Relaxed structures from a DFT study of a Ga vacancy near the interface of HfO2 on GaN(0001)

They can include metastable forms and reference structures, such as a clean host or a free molecule. Learned potentials proposed many of the starting structures, and made any amorphous part.

A periodic cell (Ga74H4Hf36N75O73, charge +2, net moment 1 μB), relaxed in r2SCAN:
262
Lattice="11.4785 0 0 -0.4415 11.47 0 0.3635 -0.1144 23.3649" pbc="T T T"
N 8.911 2.593 0.03
N 6.724 0.421 0.081
N 0.573 1.614 0.122
N 5.773 3.411 0.052
N 2.554 4.008 0.117
N 10.949 4.731 0.121
N 10.269 7.869 0.094
N 0.994 10.261 0.128
N 4.867 6.407 0.153
N 1.843 7.042 0.218
N 7.017 8.638 0.224
N 4.161 9.349 0.225
N 3.649 0.998 0.315
N 8.004 5.649 0.274
N 9.332 10.93 0.321
Ga 4.362 4.582 0.725
Ga 0.551 8.444 0.734
Ga 8.839 9.074 0.723
Ga 8.484 0.846 0.792
Ga 5.386 1.644 0.829
Ga 10.693 2.92 0.767
Ga 7.547 3.797 0.765
Ga 1.229 5.268 0.82
Ga 9.826 6.113 0.832
Ga 5.849 10.089 0.848
Ga 2.791 10.61 0.758
Ga 2.233 2.224 0.884
Ga 6.637 6.86 0.963
Ga 3.552 7.625 0.952
Ga -0.336 11.409 0.966
N 7.558 3.814 2.744
N 4.423 4.57 2.725
N 0.503 8.392 2.741
N 8.881 9.129 2.734
N 8.454 0.759 2.753
N 5.36 1.541 2.772
N 2.25 2.258 2.818
N 10.654 3.002 2.76
N 1.331 5.314 2.781
N 9.764 6.104 2.793
N 5.819 9.972 2.805
N 2.717 10.673 2.76
N 6.654 6.854 2.866
N 3.562 7.621 2.878
N -0.386 11.421 2.871
Ga 6.693 0.281 3.419
Ga 3.594 0.988 3.401
Ga 8.883 2.535 3.403
Ga 5.781 3.329 3.384
Ga 2.67 4.056 3.415
Ga 11.06 4.792 3.428
Ga 8.009 5.578 3.436
Ga 4.885 6.316 3.422
Ga 1.766 7.089 3.421
Ga 10.216 7.892 3.408
Ga 7.129 8.665 3.419
Ga 4.048 9.435 3.394
Ga 0.963 10.145 3.43
Ga 9.298 10.911 3.406
Ga 0.481 1.756 3.451
N 5.773 3.302 5.344
N 6.669 0.234 5.367
N 3.577 0.98 5.359
N 0.465 1.755 5.396
N 8.858 2.517 5.37
N 2.672 4.052 5.369
N 11.061 4.811 5.388
N 7.985 5.581 5.394
N 4.9 6.33 5.394
N 1.799 7.083 5.428
N 10.221 7.881 5.4
N 7.119 8.639 5.387
N 4.028 9.402 5.379
N 0.925 10.141 5.402
N 9.296 10.914 5.366
Ga 3.573 7.612 5.857
Ga 8.433 0.727 6.009
Ga 5.346 1.51 5.973
Ga 2.241 2.258 5.99
Ga 10.616 3.031 6.029
Ga 7.534 3.79 6.006
Ga 4.432 4.54 5.991
Ga 9.754 6.095 6.018
Ga 6.666 6.861 6.018
Ga 8.884 9.142 6.04
Ga 5.798 9.919 5.996
Ga 2.689 10.672 5.991
Ga 11.057 11.433 5.985
Ga 1.343 5.291 6.124
Ga 0.502 8.36 6.056
N 11.464 -0.018 7.941
N 5.347 1.496 7.921
N 2.243 2.201 7.938
N 4.414 4.563 7.936
N 5.762 9.895 7.947
N 2.682 10.62 7.941
N 8.41 0.684 7.966
N 10.561 3.001 7.995
N 7.504 3.78 7.968
N 1.29 5.171 8.024
N 9.713 6.099 7.988
N 6.624 6.862 7.986
N 8.883 9.131 8.011
N 0.485 8.384 8.093
Ga 3.594 0.967 8.526
Ga 6.646 0.214 8.599
Ga 0.459 1.761 8.577
Ga 8.806 2.469 8.586
Ga 5.726 3.276 8.593
Ga 2.657 4.013 8.56
Ga 11.021 4.808 8.585
Ga 7.955 5.559 8.601
Ga 4.883 6.286 8.622
Ga 7.094 8.656 8.633
Ga 4.029 9.433 8.637
Ga 0.892 10.304 8.612
N 1.668 7.85 8.692
Ga 10.119 7.826 8.738
Ga 9.299 10.918 8.672
N 1.697 7.731 9.925
N 3.615 0.927 10.434
N 6.633 0.183 10.538
N 0.468 1.765 10.548
N 5.684 3.273 10.534
N 2.706 3.944 10.545
N 7.877 5.566 10.549
N 0.856 10.279 10.526
N 8.775 2.45 10.555
N 10.91 4.826 10.637
N 4.747 6.304 10.557
N 7.046 8.677 10.57
N 3.969 9.346 10.562
N 9.309 10.92 10.645
N 10.079 7.839 10.702
Ga 1.254 5.029 10.946
Ga 2.308 2.143 11.081
Ga 10.544 2.977 11.066
Ga 7.445 3.753 11.075
Ga 6.555 6.896 11.076
Ga 0.313 8.544 11.136
Ga 2.662 10.676 11.116
Ga 8.359 0.651 11.215
Ga 5.331 1.473 11.165
Ga 3.417 7.555 11.187
Ga 11.493 0.017 11.316
Ga 5.71 9.926 11.284
Ga 4.402 4.504 11.357
Ga 9.551 6.086 11.399
Ga 8.768 9.161 11.392
O 1.892 6.315 11.988
O 2.5 2.029 12.911
O 10.542 2.787 12.918
O 7.472 3.65 12.936
O 6.407 6.951 12.901
H 8.773 9.229 12.942
O 2.62 10.879 12.916
O 5.379 1.331 12.966
O 0.661 8.678 12.964
O 8.301 0.621 13.139
O 3.485 7.91 13.086
O 5.712 9.976 13.141
O 0.361 0.078 13.162
O 4.649 4.454 13.205
O 8.971 6.104 13.196
Hf 1.636 7.09 13.843
Hf 8.802 2.469 13.947
Hf 0.743 2.031 13.954
Hf 3.92 0.88 14.127
Hf 6.843 5.308 14.059
Hf 5.195 8.133 14.172
Hf 1.232 10.217 14.325
O 0.053 6.004 14.528
O 1.528 3.728 14.627
Hf 6.965 11.037 14.699
O 5.196 6.257 14.865
O 6.92 8.965 14.964
O 8.87 4.163 15.069
Hf 9.609 6.196 15.101
Hf 4.054 4.523 15.18
O 1.844 1.032 15.298
O 2.615 6.028 15.305
O 3.004 10.618 15.292
O 10.438 1.855 15.357
O 1.483 8.354 15.44
O 5.656 0.335 15.546
O 7.815 1.707 15.613
O 4.135 2.407 15.614
O 6.066 4.105 15.697
O 7.649 6.41 15.742
O -0.102 10.218 15.815
O 8.608 10.658 15.929
Hf 0.856 4.828 16.149
O 4.289 8.455 16.096
O 9.805 7.912 16.3
Hf 10.715 0.184 16.661
Hf 6.083 2.155 16.743
Hf 7.835 8.689 16.695
O 10.215 5.157 16.804
Hf 9.424 3.138 16.921
Hf 4.255 10.393 16.862
O 2.64 4.137 16.975
Hf 2.967 7.194 16.994
Hf 2.53 1.992 17.096
O 4.557 5.64 17.146
O 6.318 10.106 17.121
Hf 0.096 8.642 17.181
O 0.163 3.324 17.278
O 0.863 6.54 17.334
Hf 6.659 5.468 17.424
O 7.556 3.516 17.588
O 3.587 0.423 17.841
O 0.927 0.986 17.76
O 2.105 8.919 17.896
O 9.831 1.465 18.044
O 6.724 7.482 17.992
O 4.437 2.727 18.223
O 10.62 10.2 18.169
O 6.206 0.859 18.334
O 8.541 5.985 18.633
O 8.243 9.447 18.68
Hf 3.739 4.611 18.79
Hf 10.499 5.788 18.754
O 4.505 9.828 18.869
O 3.099 6.647 18.984
Hf 11.569 2.274 19.137
O 10.87 7.732 19.105
O 5.802 4.877 19.229
Hf 6.47 10.507 19.153
O 2.028 3.165 19.285
O 10.189 3.845 19.388
Hf 4.434 1.025 19.694
Hf 2.932 8.898 19.748
Hf 7.845 7.553 19.793
Hf 9.726 10.436 19.937
O 11.462 0.567 20.311
O 8.454 0.129 20.406
O 6.491 8.938 20.528
O 2.512 10.683 20.487
O 5.634 2.438 20.719
O 5.844 0.005 20.771
O 10.032 5.956 20.939
O 9.143 8.649 20.929
O 3.874 4.653 20.951
O 1.296 5.253 20.991
O 1.51 7.94 20.954
O 2.9 1.568 21.131
Hf 6.135 4.359 21.141
O 4.101 7.843 21.062
O 11.595 2.88 21.213
O 7.986 3.458 21.177
O 6.874 6.413 21.215
O 11.229 9.848 21.239
Hf 10.971 7.805 21.293
Hf 7.215 1.308 21.495
Hf 2.064 3.405 21.458
Hf 9.99 4.001 21.543
Hf 1.481 -0.06 21.599
Hf 2.725 6.436 21.569
Hf 5.784 8.028 22.128
H 8.248 5.768 22.648
H 3.985 0.981 22.663
H 9.785 10.832 22.673

A periodic cell (Ga74H4Hf36N75O73, charge +1), relaxed in r2SCAN:
262
Lattice="11.4785 0 0 -0.4415 11.47 0 0.3635 -0.1144 23.3649" pbc="T T T"
N 8.918 2.601 0.031
N 6.728 0.425 0.078
N 0.581 1.62 0.124
N 5.775 3.417 0.051
N 2.557 4.015 0.122
N 10.958 4.735 0.128
N 4.869 6.411 0.146
N 10.276 7.873 0.098
N 0.999 10.261 0.132
N 1.847 7.045 0.222
N 7.021 8.642 0.221
N 4.164 9.353 0.216
N 3.653 0.999 0.318
N 8.008 5.653 0.274
N 9.337 10.935 0.321
Ga 4.368 4.59 0.738
Ga 8.844 9.078 0.73
Ga 8.488 0.851 0.793
Ga 5.389 1.649 0.832
Ga 10.7 2.926 0.777
Ga 7.549 3.801 0.769
Ga 1.237 5.277 0.842
Ga 9.831 6.116 0.838
Ga 0.558 8.443 0.753
Ga 2.796 10.61 0.772
Ga 2.24 2.228 0.892
Ga 5.849 10.09 0.856
Ga 6.638 6.864 0.968
Ga 3.556 7.629 0.96
Ga -0.329 11.413 0.97
N 7.562 3.818 2.743
N 4.428 4.582 2.73
N 8.888 9.133 2.734
N 8.459 0.764 2.751
N 5.364 1.546 2.772
N 2.258 2.262 2.822
N 10.662 3.009 2.765
N 1.342 5.33 2.801
N 9.769 6.107 2.795
N 0.518 8.388 2.757
N 5.819 9.975 2.806
N 2.726 10.67 2.767
N 6.655 6.858 2.866
N 3.57 7.626 2.87
N -0.379 11.424 2.873
Ga 6.696 0.283 3.423
Ga 3.6 0.986 3.409
Ga 8.888 2.54 3.408
Ga 5.782 3.336 3.39
Ga 2.678 4.062 3.428
Ga 11.07 4.801 3.44
Ga 8.011 5.584 3.44
Ga 10.225 7.894 3.417
Ga 7.133 8.669 3.424
Ga 4.051 9.421 3.434
Ga 0.97 10.145 3.442
Ga 9.303 10.915 3.41
Ga 0.488 1.759 3.458
Ga 4.88 6.335 3.457
Ga 1.799 7.102 3.481
N 5.776 3.305 5.344
N 6.675 0.242 5.365
N 3.581 0.976 5.362
N 0.471 1.758 5.399
N 8.864 2.522 5.37
N 2.677 4.053 5.377
N 11.07 4.818 5.397
N 7.993 5.583 5.391
N 4.903 6.342 5.399
N 10.226 7.882 5.401
N 7.127 8.644 5.382
N 4.036 9.391 5.39
N 0.927 10.141 5.408
N 9.301 10.919 5.366
N 1.842 7.099 5.48
Ga 8.435 0.731 6.013
Ga 5.348 1.515 5.979
Ga 2.25 2.258 5.997
Ga 10.622 3.037 6.033
Ga 7.536 3.795 6.008
Ga 4.441 4.557 5.998
Ga 9.756 6.099 6.025
Ga 6.669 6.863 6.023
Ga 8.887 9.145 6.04
Ga 5.799 9.925 6.002
Ga 2.702 10.659 6
Ga 11.064 11.435 5.991
Ga 1.356 5.307 6.138
Ga 3.62 7.62 6.119
Ga 0.509 8.356 6.073
N 11.468 -0.016 7.945
N 5.345 1.508 7.922
N 2.253 2.187 7.943
N 4.415 4.599 7.936
N 5.763 9.908 7.945
N 2.691 10.58 7.946
N 8.408 0.69 7.968
N 10.559 2.999 7.998
N 7.502 3.782 7.967
N 1.286 5.151 8.037
N 9.705 6.099 7.992
N 6.631 6.867 7.984
N 8.877 9.142 8.006
N 0.435 8.387 8.11
Ga 3.604 0.928 8.521
Ga 4.775 6.434 8.528
Ga 6.633 0.207 8.591
Ga 0.465 1.763 8.576
Ga 8.799 2.472 8.584
Ga 5.711 3.305 8.585
Ga 2.675 4.007 8.553
Ga 11.009 4.808 8.584
Ga 7.931 5.57 8.595
Ga 7.085 8.663 8.615
Ga 4.021 9.255 8.551
Ga 0.897 10.295 8.61
N 1.599 7.805 8.691
Ga 10.091 7.831 8.742
Ga 9.297 10.922 8.668
N 1.651 7.708 9.932
N 3.613 0.921 10.432
N 6.626 0.183 10.534
N 5.68 3.275 10.53
N 2.705 3.941 10.538
N 7.866 5.567 10.548
N 4.728 6.312 10.522
N 3.957 9.326 10.529
N 0.85 10.284 10.528
N 0.465 1.77 10.551
N 8.774 2.453 10.557
N 10.903 4.833 10.637
N 7.037 8.678 10.559
N 9.304 10.922 10.644
N 10.057 7.845 10.71
Ga 1.256 5.042 10.907
Ga 6.523 6.893 11.038
Ga 2.311 2.143 11.071
Ga 10.543 2.985 11.062
Ga 7.438 3.756 11.066
Ga 0.298 8.55 11.129
Ga 2.67 10.659 11.089
Ga 8.352 0.651 11.202
Ga 5.328 1.476 11.155
Ga 3.405 7.551 11.169
Ga 11.49 0.02 11.309
Ga 4.402 4.526 11.326
Ga 5.687 9.918 11.251
Ga 9.536 6.09 11.393
Ga 8.747 9.164 11.389
O 1.895 6.289 12
O 2.5 2.025 12.907
O 10.542 2.79 12.918
O 7.469 3.653 12.934
O 6.391 6.957 12.879
H 8.751 9.246 12.941
O 2.617 10.872 12.902
O 5.381 1.331 12.962
O 0.648 8.671 12.964
O 8.301 0.623 13.132
O 3.469 7.915 13.086
O 5.709 9.974 13.123
O 0.358 0.075 13.162
O 4.649 4.462 13.191
O 8.954 6.105 13.2
Hf 1.631 7.086 13.831
Hf 0.743 2.027 13.943
Hf 8.798 2.472 13.936
Hf 6.836 5.323 14.036
Hf 3.915 0.873 14.109
Hf 5.187 8.137 14.149
Hf 1.23 10.211 14.312
O 0.047 5.998 14.53
O 1.529 3.719 14.633
Hf 6.959 11.034 14.675
O 5.193 6.263 14.858
O 6.911 8.965 14.959
O 8.885 4.157 15.068
Hf 9.604 6.191 15.1
Hf 4.054 4.521 15.158
O 1.842 1.029 15.293
O 2.611 6.022 15.298
O 3.002 10.615 15.284
O 10.437 1.849 15.355
O 1.48 8.348 15.44
O 5.658 0.327 15.539
O 7.811 1.708 15.603
O 4.137 2.403 15.604
O 6.064 4.105 15.685
O 7.644 6.406 15.736
O -0.101 10.216 15.81
O 8.601 10.658 15.921
Hf 0.854 4.826 16.147
O 4.287 8.455 16.09
O 9.8 7.911 16.298
Hf 10.712 0.18 16.654
Hf 6.083 2.153 16.728
Hf 7.828 8.692 16.689
O 10.21 5.158 16.809
Hf 9.425 3.136 16.913
Hf 4.253 10.39 16.855
O 2.636 4.133 16.975
Hf 2.966 7.193 16.981
Hf 2.529 1.99 17.082
O 4.556 5.636 17.139
O 6.312 10.099 17.126
Hf 0.097 8.638 17.175
O 0.155 3.326 17.279
O 0.862 6.537 17.331
Hf 6.654 5.464 17.414
O 7.555 3.516 17.579
O 3.586 0.423 17.834
O 0.926 0.989 17.754
O 2.104 8.917 17.892
O 9.831 1.462 18.041
O 6.724 7.479 17.987
O 4.434 2.727 18.218
O 10.62 10.198 18.166
O 6.206 0.861 18.326
O 8.539 5.983 18.64
O 8.241 9.449 18.677
Hf 3.735 4.611 18.788
Hf 10.496 5.786 18.758
O 4.501 9.83 18.867
O 3.101 6.648 18.973
Hf 11.571 2.274 19.137
O 10.876 7.728 19.105
O 5.801 4.877 19.225
Hf 6.467 10.508 19.152
O 2.024 3.17 19.29
O 10.19 3.843 19.395
Hf 4.435 1.03 19.686
Hf 2.933 8.887 19.744
Hf 7.839 7.554 19.79
Hf 9.727 10.434 19.934
O 11.465 0.565 20.31
O 8.454 0.128 20.405
O 6.488 8.939 20.527
O 2.508 10.673 20.485
O 5.636 2.439 20.715
O 5.843 0.008 20.766
O 10.042 5.952 20.946
O 9.146 8.644 20.922
O 3.879 4.65 20.951
O 1.307 5.249 20.998
O 1.514 7.933 20.957
O 2.902 1.565 21.126
Hf 6.133 4.363 21.141
O 4.105 7.835 21.056
O 11.595 2.878 21.217
O 7.986 3.456 21.178
O 6.876 6.413 21.211
O 11.23 9.846 21.238
Hf 10.975 7.803 21.298
Hf 7.214 1.31 21.495
Hf 2.063 3.402 21.468
Hf 1.486 -0.066 21.601
Hf 9.991 3.997 21.552
Hf 2.732 6.433 21.584
Hf 5.783 8.033 22.136
H 8.253 5.773 22.649
H 3.988 0.978 22.665
H 9.79 10.836 22.672

A periodic cell (Ga74H4Hf36N75O73, net moment 1 μB), relaxed in r2SCAN:
262
Lattice="11.4785 0 0 -0.4415 11.47 0 0.3635 -0.1144 23.3649" pbc="T T T"
N 6.736 0.422 0.069
N 0.594 1.611 0.145
N 8.937 2.604 0.057
N 5.774 3.403 0.062
N 2.572 4.008 0.147
N 4.892 6.401 0.139
N 10.288 7.871 0.095
N 1.012 10.256 0.122
N 10.979 4.734 0.169
N 1.864 7.046 0.211
N 7.034 8.636 0.213
N 4.181 9.35 0.212
N 3.664 0.991 0.315
N 8.026 5.642 0.267
N 9.351 10.931 0.32
Ga 4.376 4.584 0.741
Ga 0.572 8.439 0.742
Ga 8.857 9.073 0.727
Ga 8.498 0.847 0.784
Ga 5.397 1.637 0.836
Ga 10.723 2.921 0.801
Ga 7.547 3.794 0.774
Ga 1.258 5.281 0.85
Ga 9.848 6.12 0.846
Ga 5.862 10.081 0.846
Ga 2.809 10.602 0.766
Ga 2.258 2.221 0.899
Ga 3.576 7.626 0.943
Ga 6.653 6.859 0.959
Ga -0.312 11.402 0.974
N 8.476 0.757 2.745
N 7.577 3.816 2.742
N 4.447 4.579 2.729
N 8.91 9.127 2.734
N 5.38 1.539 2.772
N 2.275 2.256 2.826
N 10.68 3.001 2.779
N 1.362 5.331 2.806
N 9.785 6.111 2.801
N 0.538 8.382 2.751
N 5.839 9.97 2.8
N 2.74 10.663 2.764
N 6.676 6.857 2.856
N 3.589 7.623 2.856
N -0.36 11.412 2.877
Ga 6.714 0.277 3.421
Ga 3.616 0.979 3.407
Ga 8.902 2.534 3.405
Ga 5.798 3.332 3.387
Ga 2.695 4.059 3.424
Ga 11.088 4.799 3.438
Ga 8.027 5.582 3.437
Ga 4.899 6.335 3.445
Ga 10.253 7.894 3.426
Ga 7.153 8.666 3.42
Ga 4.069 9.416 3.427
Ga 9.32 10.911 3.413
Ga 0.507 1.748 3.461
Ga 1.823 7.103 3.482
Ga 0.988 10.132 3.451
N 5.797 3.301 5.336
N 6.695 0.241 5.362
N 3.6 0.975 5.353
N 0.489 1.745 5.395
N 8.879 2.518 5.363
N 2.697 4.05 5.366
N 11.084 4.811 5.388
N 8.012 5.58 5.383
N 4.931 6.342 5.379
N 10.269 7.882 5.416
N 7.155 8.644 5.377
N 4.056 9.389 5.381
N 0.948 10.123 5.419
N 9.322 10.916 5.367
N 1.876 7.094 5.476
Ga 8.455 0.729 6.014
Ga 5.365 1.514 5.974
Ga 2.267 2.257 5.987
Ga 10.641 3.027 6.022
Ga 7.555 3.793 6.005
Ga 4.462 4.56 5.978
Ga 9.774 6.097 6.02
Ga 6.691 6.863 6.013
Ga 8.917 9.139 6.046
Ga 5.819 9.921 5.997
Ga 2.723 10.662 5.994
Ga 11.087 11.424 6.001
Ga 1.372 5.303 6.125
Ga 3.656 7.614 6.13
Ga 0.558 8.335 6.118
N 5.355 1.516 7.915
N 2.262 2.194 7.923
N 4.437 4.609 7.907
N 5.772 9.905 7.935
N 2.701 10.608 7.933
N 11.498 -0.035 7.95
N 8.425 0.688 7.966
N 10.574 2.977 7.975
N 7.519 3.784 7.962
N 1.285 5.144 8.009
N 9.707 6.098 7.972
N 6.646 6.876 7.968
N 8.918 9.129 8.008
N 0.53 8.322 8.205
Ga 3.606 0.951 8.519
Ga 2.692 4.015 8.524
Ga 4.789 6.442 8.499
Ga 3.991 9.259 8.521
Ga 6.642 0.21 8.575
Ga 0.485 1.754 8.575
Ga 8.82 2.475 8.585
Ga 5.723 3.319 8.573
Ga 11.001 4.792 8.559
Ga 7.942 5.579 8.586
Ga 7.108 8.669 8.602
Ga 0.922 10.243 8.61
Ga 9.321 10.917 8.662
N 1.727 7.838 8.844
Ga 10.148 7.81 8.751
N 1.616 7.37 10.169
N 3.589 0.991 10.432
N 6.638 0.223 10.515
N 0.481 1.777 10.549
N 5.681 3.314 10.516
N 2.694 4.051 10.468
N 7.859 5.595 10.536
N 4.732 6.367 10.498
N 7.048 8.705 10.544
N 3.969 9.398 10.487
N 0.857 10.245 10.529
N 8.811 2.489 10.559
N 10.914 4.87 10.559
N 9.316 10.936 10.631
Ga 1.302 5.395 10.657
N 10.066 7.866 10.718
Ga 7.447 3.779 11.044
Ga 6.528 6.926 11.031
Ga 5.326 1.513 11.126
Ga 2.302 2.275 11.06
Ga 10.606 3.053 11.053
Ga 3.432 7.657 11.104
Ga 2.657 10.712 11.056
Ga 8.376 0.684 11.169
Ga 0.335 8.513 11.164
Ga 5.703 9.955 11.214
Ga 11.512 0.013 11.287
Ga 4.377 4.574 11.297
Ga 9.56 6.088 11.353
Ga 8.762 9.178 11.378
O 1.661 5.797 12.375
O 5.38 1.341 12.93
O 2.474 2.14 12.911
O 10.587 2.808 12.92
O 7.472 3.675 12.913
O 6.357 7.016 12.875
H 8.718 9.284 12.931
O 2.569 10.909 12.863
O 3.415 7.856 13.015
O 0.636 8.632 13.007
O 8.311 0.646 13.098
O 5.673 9.995 13.089
O 0.329 0.034 13.158
O 4.706 4.498 13.177
O 8.933 6.118 13.164
Hf 1.609 7.021 13.817
Hf 0.741 1.934 13.909
Hf 8.81 2.505 13.896
Hf 6.803 5.355 13.992
Hf 3.939 0.815 14.08
Hf 5.117 8.177 14.142
Hf 1.259 10.176 14.358
O 0.016 5.936 14.626
Hf 6.954 11.061 14.615
O 5.148 6.301 14.835
O 8.873 4.164 15.039
O 6.834 9 14.957
O 1.499 3.327 15.133
Hf 4.082 4.551 15.15
Hf 9.562 6.235 15.071
O 1.942 0.814 15.161
O 3.144 10.448 15.158
O 2.556 5.951 15.323
O 10.435 1.866 15.375
O 5.66 0.326 15.522
O 4.165 2.424 15.534
O 1.443 8.307 15.517
O 7.79 1.726 15.551
O 6.069 4.138 15.672
O 7.597 6.429 15.708
O -0.114 10.227 15.823
O 8.562 10.68 15.892
Hf 0.784 4.853 16.213
O 4.276 8.402 16.155
O 9.759 7.963 16.252
Hf 10.667 0.189 16.662
Hf 6.07 2.15 16.701
Hf 7.794 8.703 16.668
O 10.051 5.246 16.799
Hf 4.263 10.382 16.847
Hf 2.532 2.05 16.905
Hf 9.376 3.151 16.882
Hf 2.926 7.167 17.003
O 2.579 4.176 17.101
O 4.548 5.622 17.138
Hf 0.057 8.62 17.18
O 6.297 10.084 17.16
Hf 6.654 5.461 17.425
O 0.821 6.519 17.416
O 0.867 1.208 17.601
O 7.52 3.485 17.566
O 11.413 3.613 17.564
O 3.545 0.419 17.725
O 2.058 8.89 17.93
O 9.804 1.483 18.035
O 6.769 7.468 17.992
O 4.382 2.707 18.179
O 10.653 10.231 18.182
O 6.169 0.855 18.297
O 8.486 5.873 18.696
O 8.259 9.46 18.666
Hf 3.716 4.599 18.813
Hf 10.47 5.653 18.778
O 4.473 9.867 18.873
O 3.107 6.642 19.002
O 10.709 7.653 19.095
Hf 11.546 2.326 19.192
O 5.784 4.853 19.223
Hf 6.463 10.501 19.166
O 1.982 3.223 19.389
Hf 4.391 1.012 19.626
O 10.087 3.791 19.593
Hf 2.921 8.901 19.747
Hf 7.918 7.533 19.776
Hf 9.719 10.447 19.939
O 11.478 0.57 20.284
O 8.435 0.14 20.401
O 2.487 10.703 20.443
O 6.504 8.913 20.492
O 5.815 0.014 20.743
O 5.588 2.441 20.692
O 1.484 7.937 20.923
O 3.862 4.675 20.979
O 9.98 5.958 21.003
O 9.134 8.685 20.962
O 2.886 1.566 21.134
Hf 6.111 4.36 21.141
O 1.257 5.266 21.051
O 4.091 7.868 21.079
O 7.935 3.427 21.231
O 6.883 6.41 21.189
O 11.235 9.848 21.22
O 11.58 2.861 21.296
Hf 10.949 7.789 21.282
Hf 7.173 1.317 21.482
Hf 2.035 3.403 21.503
Hf 1.483 -0.054 21.595
Hf 9.955 3.987 21.642
Hf 2.714 6.44 21.56
Hf 5.806 8.015 22.105
H 8.269 5.775 22.645
H 3.996 0.976 22.663
H 9.809 10.82 22.672
